First-principles data

Within r²SCAN, Ba3Ta2O3S4 in P63 is found to have a V/N of 23 Å^3/atom.
Within DFT-LDA, Cd3SnSeTe3 in R3m is found to have a V/N of 26 Å^3/atom.
Within r²SCAN+rVV10, NiAu₅Ag₂ in I4/mmm is found to have a V/N of 16 Å^3/atom.
Within PET-OMat-S (machine-learned potential), Ti₂Mn₃Al in Cmmm is found to have a V/N of 13 Å^3/atom.